First-principles data

compound  symmetry  system  method  remark  E_ads of CO (RPBE) [eV]
La2Ni4CuGe3  P4mm  (103) surface  RPBE  -  -1.24
GaIr3Tb2(01-12)  R-3m  slab: large  RPBE  -  -2.46
Bi3CuZr5(10-10)  P6_3/mcm  -  RPBE  -  -2.123
CuNi3Ca3(100)  Cmcm  slab: large  RPBE  -  -2.119
HfNiGa  P-62m  (11-21) surface  RPBE  -  -1.61
SnRhHo(10-10)  P-62m  -  RPBE  -  -1.52
SrPt5Si2  Immm  -  RPBE  -  -1.599
CdCu2Zr(110)  Fm-3m  -  RPBE  -  -1.86
Ru3Tc(0001)  P6_3/mmc  -  RPBE  -  -1.707
ordered Hf1.5Ti0.5N  Amm2  -  RPBE  −3.08 eV on another face  -2.187